DFT results

[HSE06] monoclinic HfO₂ (P2₁/c), substitutional N on the O site neighboring substitutional Nb on the Hf site, charge +1, spin 1/2, on the O site with 3 Hf at a mean 2.08 Å, about C1 symmetry, nucleus: Nb with 6 O at 1.92 to 2.20 Å and 1 N at 2.01 Å, part of the defect, 2.01 Å from the atom with the most spin (remark: transition-metal guests' couplings missed their lab check; this charge is never the stable one): A_iso(⁹³Nb) = -47.6 MHz, anisotropic hyperfine constant b of ⁹³Nb (A∥ = a + 2b) = -2.97 MHz